Computed values

Within HSE06, TlNbOBr4 (C2) (+1.6% biaxial strain in the (010) plane) is found to have a calculated band-gap energy of 1.88 eV.
ordered SnTaS₀.₅Se₃.₅ (P3m1) was studied in MS0, where its calculated band-gap energy equals 0.00 eV.
Within mBEEF, 1T-Nb2CS2 (P-3m1) is found to have a calculated band-gap energy of 0.00 eV. When Nb2CS2 (MXene) is measured, the band gap is 0 eV (a metal, no gap).
ClNdS (P4/nmm) was studied in HSE06, where its calculated band-gap energy equals 1.82 eV.